First-principles data

Compound, Space group, System, Method, Remark, Result
wurtzite BN, -, -0.75% biaxial strain in the (0001) plane, PBEsol, -, lowest optical-branch frequency at the BZ center (negative for an imaginary mode) 469.4 1/cm
Sc2Al2C2Sn, R3m, -, SevenNet-0 (machine-learned potential), -, lowest optical-branch frequency at the BZ center (negative for an imaginary mode) 41.87 1/cm
BiVO3, P4mm, -, MACE-MPA-0 (machine-learned potential), -, lowest optical-branch frequency at the BZ center (negative for an imaginary mode) -99.40 1/cm
Rb5CuSe3, P-62m, -, PBE, -, lowest optical-branch frequency at the BZ center (negative for an imaginary mode) 24.89 1/cm
GeBi2Te4, R-3m, at 8 GPa, GFN1-xTB (tight binding), -, lowest optical-branch frequency at the BZ center (negative for an imaginary mode) -140.8 1/cm
CdHg5S3Te3, P3m1, -, Stillinger-Weber (force field), -, lowest optical-branch frequency at the BZ center (negative for an imaginary mode) 21.37 1/cm
CoNiAl2, P4/mmm, at 4 GPa, MEAM (force field), doubtful: it relaxed to a cell whose proportions differ from the given one's by over 8%, lowest optical-branch frequency at the BZ center (negative for an imaginary mode) 150.6 1/cm
Al4P3As, Amm2, "-3.6% biaxial strain in the (001) plane, other dimensions held", PET-OMat-S (machine-learned potential), -, lowest optical-branch frequency at the BZ center (negative for an imaginary mode) 58.29 1/cm
Mn6SnGeC2, P4/mmm, -, SevenNet-0 (machine-learned potential), -, lowest optical-branch frequency at the BZ center (negative for an imaginary mode) 54.22 1/cm
ZrTaN2, P-6m2, -0.75% uniaxial strain along [11-20], PBE, -, lowest optical-branch frequency at the BZ center (negative for an imaginary mode) 134.9 1/cm
VN, P6_3mc, -, PET-MAD-S 1.6 (machine-learned potential), -, lowest optical-branch frequency at the BZ center (negative for an imaginary mode) 146.6 1/cm
Al4PBi2Sb, Pmm2, -, PET-OMat-S (machine-learned potential), -, lowest optical-branch frequency at the BZ center (negative for an imaginary mode) 40.45 1/cm
IrSe2, P-3m1, "+2.4% biaxial strain in the (0001) plane, other dimensions held", PBE+D3(BJ), -, lowest optical-branch frequency at the BZ center (negative for an imaginary mode) 146.9 1/cm
Ge3Si, P3m1, -1.5% uniaxial strain along [0001], GFN1-xTB (tight binding), -, lowest optical-branch frequency at the BZ center (negative for an imaginary mode) 52.23 1/cm
NaTlSb2Se4, C2/m, "+2% uniaxial strain along [001], other dimensions held", PBEsol, -, lowest optical-branch frequency at the BZ center (negative for an imaginary mode) 43.40 1/cm
IrCo3Si4, R3, -, r2SCAN, -, lowest optical-branch frequency at the BZ center (negative for an imaginary mode) 146.5 1/cm
CdHgSeTe, P3m1, -, PBE+D3(BJ), -, lowest optical-branch frequency at the BZ center (negative for an imaginary mode) 17.37 1/cm
Ba2TiPbO6, Fm-3m, -, SevenNet-l3i5 (machine-learned potential), -, lowest optical-branch frequency at the BZ center (negative for an imaginary mode) 55.94 1/cm
MnFe, P4/mmm, "-4.5% biaxial strain in the (100) plane, other dimensions held", LDA, doubtful, lowest optical-branch frequency at the BZ center (negative for an imaginary mode) 213.2 1/cm
Pb5Ge3Si2, Cm, -, PET-MAD-S 1.6 (machine-learned potential), -, lowest optical-branch frequency at the BZ center (negative for an imaginary mode) 34.04 1/cm
TiS2, P-3m1, "+3% biaxial strain in the (0001) plane, other dimensions held", r2SCAN+rVV10, -, lowest optical-branch frequency at the BZ center (negative for an imaginary mode) 127.7 1/cm
CuZr, Pm-3m, +3% biaxial strain in the (111) plane, LDA, -, lowest optical-branch frequency at the BZ center (negative for an imaginary mode) 138.1 1/cm
NbSi3C4, P-4m2, -, GFN1-xTB (tight binding), -, lowest optical-branch frequency at the BZ center (negative for an imaginary mode) 132.0 1/cm
HfSn2SiO8, Cmm2, -, PBEsol, -, lowest optical-branch frequency at the BZ center (negative for an imaginary mode) 97.20 1/cm; average ε∞ 4.427; orientationally averaged refractive index in the long-wavelength limit 2.104